## La6IrCoPt2 [R3, rhombohedral], Y incorporated on the La sublattice (YLa) (site 2 of 2), 1 in 24
vdW-DF2 results
mean density of states in a window of roughly ±0.4 eV centred on E_F: 0.819 states/eV per atom

## Cu2CdGeSTe3 [Cm]
GAM results
computed largest eigenvalue gap in the neighborhood of the Fermi level: 0.254 eV
computed energy gap between occupied and unoccupied states: 0.196 eV

## Na2ZrSe3(010) [C2/m, monoclinic], 6.0 Å film
HSE06 hybrid DFT results
computed lowest direct bandgap: 1.644 eV

## CaBi2O6 [P-31m]
AM05 results
atomic volume: 15.0 Å³ per atom